Computed values

r2SCAN ΔSCF on r2SCAN+rVV10 geometries run on pristine GaSb(110), surface Sb atom (bonded to 3 Ga; level with the surface's top heavy atom; one of 6 alike) (remark: the substrate's Sb line converged slowly) finished: initial-state component of the Sb 3d5/2 binding energy shift with respect to the substrate line = -0.38 eV